DFT results

Interstitial Pd in Pb2ZrTiO6 (space group R3m) was studied in DFT (r2SCAN), where its distance from the Pd atom to its nearest neighbour, O (charge +4) equals 2.00 Å, its distance from the Pd atom to its nearest neighbour, O (charge +2) equals 2.03 Å, its distance from the Pd atom to its nearest neighbour, O (charge +1) equals 2.19 Å and its distance from the Pd atom to its nearest neighbour, O (charge 0) equals 2.09 Å.